Computed values

[r2SCAN] VNpLiO6 [P-1]: enthalpy of formation = -2.75 eV atom⁻¹
[r2SCAN] Ta3Sr2Ba5O15 [I4]: theoretical band gap Eg of the nonmetallic spin channel = 4.79 eV
[r2SCAN] AuSr5P [P2_1/m]: total ms (with SOC) = 0.36 μB per formula unit
[r2SCAN] AuYS2 [Pnma]: average Bader charge of Y = 2.06 e, average Bader charge of Au = 0.09 e, average Bader charge of S = -1.08 e